compound  space group  system  method  remark  isotropic ¹⁷⁷Hf hyperfine coupling a [MHz]  axial ¹⁷⁷Hf hyperfine coupling b (A∥ = a + 2b) [MHz]
ordered Hf0.5Zr0.5O2  Pc  substitutional C impurity at the O site neighboring a substitutional Mg impurity at the Hf site, polar orthorhombic phase, Hf and Zr in alternate (001) planes, charge +1, spin 1/2, on the O site with 2 Hf and 1 Zr at a mean 2.11 Å, about C1 symmetry, nucleus: Hf with 6 O at 2.10 to 2.27 Å and 1 C at 2.26 Å, 2.26 Å from the atom with the most spin  r2SCAN on HSE06 geometries  this charge is never the stable one; the isotropic part lacks core polarization  -18.8  3.90
monoclinic hafnium dioxide  -  substitutional Ca impurity at the Hf site neighboring Li in an interstitial position, charge 0, spin 1/2, about C1 symmetry, nucleus: Hf with 7 O at 2.05 to 2.24 Å, 2.12 Å from the atom with the most spin  HSE  this charge is never the stable one; the isotropic part lacks core polarization  -15.3  -0.58
hafnium(IV) silicate (HfSiO4)  I4_1/amd  antisite Si on the Hf sublattice neighboring antisite Si on the Hf sublattice, charge +1, spin 1/2, about C1 symmetry, nucleus: Hf with 8 O at 2.07 to 2.30 Å, 4.23 Å from the atom with the most spin  DD-PBE0 on HSE06 geometries  the isotropic part lacks core polarization  -1.24  0.12